Computed values

* TiBr* + H* → Ti* + HBr* on Al3Ti (110), Al-terminated surface: RPBE//rev-vdW-DF2 (remark: this method puts whole depositions too far uphill; the program warned about an electronic state) reaction energy (each species adsorbed separately) 2.22 eV
* non-crystalline Hf2Si2O5N2, reaction Si-O + H2O → Si-OH + H-O of one molecule with one Si-O bond, at one 1.62 Å bond picked for a low transition state and for a low product, with the attacked Si bonded to 3 O and 1 N, and the leaving O to 2 Si at an angle of 132° to the bond, in the product: r2SCAN+rVV10 (remark: a learned potential made the glass; other bonds change too) distance from the attacked Si to the leaving O 2.98 Å, distance from the attacked Si to the molecule's O 1.69 Å, distance from the molecule's O to the transferred H 2.96 Å, distance from the leaving O to the transferred H 0.98 Å
* orthorhombic Si2Ti (#70), cobalt hopping between interstitial positions, axes labelled in order of increasing length, a to c: PBEsol on r2SCAN geometries magnetic moment of Co (at the transition state) 0.0 μB
* reaction RhCp(CO)2* + H* → Rh(CO)2* + CpH* on Si-terminated MnP-type RhSi(011) (axes b < a < c): harmonic transition-state theory on r2SCAN+rVV10//rev-vdW-DF2 (remark: the same calculation in rev-vdW-DF2 missed its lab check on barriers; the path may rise further; a lower path, on which other bonds change too, may exist; only an estimate, as no saddle converged) log10 of the forward rate constant in s⁻¹ (200 °C, per site at unit coverages) 1.6, log10 of the forward rate constant in s⁻¹ (300 °C, per site at unit coverages) 3.4, log10 of the forward rate constant in s⁻¹ (400 °C, per site at unit coverages) 4.8, log10 of the backward rate constant in s⁻¹ (300 °C, per site at unit coverages) -8.4
* the gas-phase ion-pair formation e⁻ + PO2Cl → POCl⁺ + O⁻ + e⁻: PBE0-D3(BJ)//ωB97X-D3(BJ) (remark: not checked against measurements) thermochemical threshold energy at 0 K 14.36 eV
* B-O5Ta2, Ir_Ta defect: G0W0@r2SCAN + r2SCAN relaxation energies (remark: spin-orbit coupling matters here, and is left out; less sure for a partly filled d or f shell; the host's gap is unsure; not converged with the cell's size; not checked against measurements) transition level above valence band (-1/-2) 2.74 eV
* anatase O2Ti, Sr_Ti defect: DD-RSH-CAM transition level above valence band (0/-2) 2.15 eV, transition level below conduction band (0/-2) 2.51 eV
* Hf0.5Zr0.5O2:La (Pca2₁, 6.25% cation-site substitution, 1.56% of O sites vacant for charge balance), (001) layer under equibiaxial strain of -1%, one Hf15Zr15La2O63 special quasi-random cell, domain-wall-free polarization reversal through the tetragonal phase: r2SCAN+rVV10 (remark: not checked against measurements; the tetragonal structure is distorted) switching barrier 62.2 meV per formula unit, energy of the reversed state relative to the start, with the dopants left in place 45.3 meV per formula unit, spontaneous polarization (half the charge switched along c) 49.2 μC/cm²
* amorphous InGaZnO_x (In/Ga/Zn molar ratio 1/2/1), O atom (neighbours In at 2.12 Å (which has 5 O), In at 2.14 Å (5 O), Zn at 2.14 Å (5 O), In at 2.23 Å (6 O); 3.18 Å from the defect) at an O vacancy (charge +1; the missing O was bonded to 1 In, 2 Ga and 1 Zn; nearest metals Ga at 1.8 Å, In at 1.9 Å, Ga at 2.5 Å, Zn at 2.6 Å and Ga at 3.8 Å): DFT (r2SCAN) (remark: a learned potential made the glass; this form is never the stable one in HSE06) net s spin on the atom (in its PAW sphere) 0.003 electrons, net p spin on the atom (in its PAW sphere) 0.050 electrons
* a-Si3N4 slab terminated by NH2 (4.3 nm⁻²) and NH (4.3 nm⁻²), reaction NH2* + BuNH2 → C4H10N* + NH3 (BuNH2 = butylamine), surface cell area 1.16 nm², p = 10 Pa: transition-state theory on rev-vdW-DF2//r2SCAN+rVV10 (remark: this method missed its lab check on sticking probabilities; a higher saddle may lie on the way; its edge-sharing tetrahedra may be unusually reactive; one patch of a glass that a learned potential made; the slab has a lower form; with estimated vibrations) log10 of the net rate per site in s⁻¹, ignoring competing reactions (150 °C) -12.0, log10 of the net rate per site in s⁻¹, ignoring competing reactions (250 °C) -10.0, log10 of the net rate per site in s⁻¹, ignoring competing reactions (350 °C) -8.5, log10 of the net rate per site in s⁻¹, ignoring competing reactions (450 °C) -7.5
* reaction NbCp(CO)4* → Nb(cyclo[CCHCHCHCH])(CO)4* + H* on Si-terminated NbSi2(10-12) precovered with 15.6 Nb per nm², periodic surface cell of 2.05 square nanometres: optB88-vdW//rev-vdW-DF2 (remark: the same calculation in rev-vdW-DF2 missed its lab check on clean surfaces' barriers; the barrier may be too high, as the path starts above the reactants' lowest state; the clean surface was searched harder than the layer; the clean surface's value is doubtful) energy of the transition state less that on the clean surface, both relative to the gas -6.14 eV
* reaction CH4* → CH3* + H* on Al/Ni-terminated NiAl(110) precovered with 8.5 CH3 per nm², periodic surface cell of 0.94 square nanometres: rev-vdW-DF2 (remark: not checked against measurements) reaction energy (each species adsorbed separately) 1.52 eV
* Co segregated to the Σ11 (332)[1-10] symmetric tilt GB in face-centred cubic Cu, substitutional solute on the Cu site, 3.34 atoms nm⁻²: PBEsol + Landauer transport (remark: the same calculation in r2SCAN missed its lab check on pure metals' clean boundaries; the solute hardly binds there; the solute's site lies off the boundary plane; what a magnetic solute adds depends strongly on the functional; may not be converged) specific resistance added to the clean boundary's 0.148 fΩ m², specific resistance 0.330 fΩ m², mean electron reflection probability 27.1 %, Landauer conductance per area 0.8192 ×10¹⁵ S/m²
* organosilicate glass (SiCOH) with one methyl group to three Si (modelled as Si30C10O55H30), reaction Si-O + HCl → Si-Cl + H-O of one molecule with one Si-O bond, at one 1.62 Å bond picked as typical, with the attacked Si bonded to 4 O, and the leaving O to 2 Si at an angle of 132° to the bond: r2SCAN on r2SCAN+rVV10 geometries (remark: barely checked against measurements; the glass is a bond-switching model; probably about 0.2 eV too low, to judge by coupled cluster on molecules; the highest of 2 saddles) transition-state energy (relative to the free gas and the empty glass) 1.71 eV, activation barrier (from the molecule's lowest state beside the bond) 1.85 eV
* freestanding (11-20)-oriented film of wurtzite ZnO (P63mc, 10 cation layers thick), clean film held at +2% biaxial lattice strain: r2SCAN+rVV10 (remark: not checked against measurements) mean bond length of O bound to 3 cations (at the surface) 1.89 Å, mean Bader charge of O bound to 3 cations (at the surface) -1.21 e
* initially clean GaN(10-10) after adsorption of 12.2 F atoms per nm², removal of one surface atom as GaF3(g), in-plane supercell area: 0.99 nm2: rev-vdW-DF2//r2SCAN+rVV10 (remark: not checked against measurements; a rebuilt layer, which a real surface needn't reach; an upper bound) removal energy (at the easiest site found, with any ligands taken from the surface) 3.08 eV